Computed values

HfZrO4 (Pc), vacancy of Zr, polar orthorhombic phase, Hf and Zr in alternate (001) planes, charge -3, spin 1/2, about C1 symmetry, nucleus: Zr with 7 O at 2.03 to 2.28 Å, 3.2 Å from the atom with the most spin | r2SCAN on HSE06 geometries (remark: this charge is never the stable one; the isotropic part is numerically unsure by about 3 MHz; the isotropic part lacks core polarization; in a test radical the isotropic part was over 25% off the all-electron value) | isotropic ⁹¹Zr HFCC: 1.92 MHz